First-principles data

Crystal, Symmetry, System, Method, Remark, Direct multiphonon capture cross-section at 300 K (hole capture at charge +1) [cm²]
4H-silicon carbide, P6₃mc, "nitrogen–oxygen defect pair (N_{C}–O_{C}), C(h)–C(h) pair, M = 1 μB (q = +2), M = 0 μB (q = +1), metastable at q = +1", HISS + one-dimensional multiphonon theory with HSE06 coupling, "the pair isn't bound at some charges; such values missed their lab check badly, and real capture can be far faster", 5e-20